Within PBEsol+DMFT, RhCo3 in P-6m2 (with the lattice vectors of FeCo3) is found to have a computed band-gap energy of 0.0 eV.
Within PET-OMat-S (machine-learned potential), MnCo2Pt8 in C2/m (-2% equibiaxial strain in (100)) is found to have a volume of 14 Å3/atom.
HfCoPdIn in P4/nmm was studied in LDA (remark: doubtful), where its net magnetic moment μ equals 0.2 μ_B/atom.
C8H8I4 in P21/c (+3% strain along [010], no Poisson relaxation) was studied in HSE06+D3(BJ), where its average electron effective mass equals 1.75 m0.
Mg2NiCu in Fm-3m was studied in HSE12s, where its compression modulus equals 77 GPa.
Mg4Rh2PtAu in R-3m (+1% equibiaxial strain in (0001)) was studied in PBEsol, where its volume equals 15 Å3/atom.
Within SCAN+rVV10, Au5AgSb in P4/mmm is found to have a DOS within ~0.2 eV of EF of 0.418 states/eV per atom.
Within PBEsol, TiNi6Ge6 in P6/mmm is found to have a compression modulus of 171 GPa.
Within HSE06, ZnCd3Te4 in Pm-3m (remark: without LO-TO splitting) is found to have a highest-frequency Γ mode without LO–TO splitting of 120 cm-1.
Zr5Cd2C3 in R-3m was studied in r2SCAN, where its compression modulus equals 123 GPa.
Ag3In2Sn2 in I4mm (+2% equibiaxial strain in (001)) was studied in PET-OMat-S (machine-learned potential), where its volume equals 23 Å3/atom.
Within N12-SX, MgSnCl6 in P312 is found to have a computed smallest valence-to-conduction band gap at the same k-point of 3.212 eV.
Within PBEsol, In4Al3As4P3 in R3m (at 6 GPa) is found to have a volume of 23 Å3/atom.
Within PET-OMat-S (machine-learned potential), Zr2FeSi2 in C2/m (-1% axial strain in the [001] direction) is found to have a volume of 16 Å3/atom.
Within SevenNet-0 (machine-learned potential), Cr3Rh7 in C2/m (remark: not the ground state) is found to have a ΔHf of -0.1 eV per atom.
Within HSE06+D3, chloroform in P63 (under 3 GPa) is found to have a lattice parameter a of 5.714 Å, a cell parameter along the c axis of 6.201 Å, a density of 2.261 g/cm^3 and an average nearest-neighbour interatomic distance of 1.480 Å.
K2BaPb2Te4 in C2/m was studied in HSE06, where its computed smallest valence-to-conduction band gap at the same k-point equals 1.165 eV.
Within r²SCAN+D3(BJ)-ATM, Al4B2N4AsP in Cm (with the lattice vectors of Ga4B2N4AsP) is found to have an average electron effective mass of 0.33 m0.
Nb3V2Ga4Sn2 in Pmmn was studied in PBE, where its computed Eg sampled on the k-grid (possibly larger than the full-zone gap, set to 0 when less than 0.1 eV) equals 0.00 eV.
Within r2SCAN, MoRu4Cu in I422 is found to have a DOS within ~0.2 eV of EF of 1.228 states/eV per atom.
Cu4LiAl in C2/m was studied in r2SCAN, where its compression modulus equals 115 GPa.
Within rSCAN, perovskite SrVO3 (remark: doubtful) is found to have a net magnetic moment μ of 0.2 μ_B/atom.
Within Stillinger-Weber (force field), ordered Cd0.6Hg0.4Se0.4Te0.6 in Cm (+0.8% equibiaxial strain in (001)) is found to have an E(ε) − E(0) of 1.060 meV atom⁻¹ and a mean in-plane stress (negative in compression) of 0.670 GPa.
Within MACE-MPA-0 (machine-learned potential), Ca2MgNi4Al3 in P-4m2 (remark: without LO-TO splitting) is found to have a highest-frequency Γ mode without LO–TO splitting of 306 cm-1.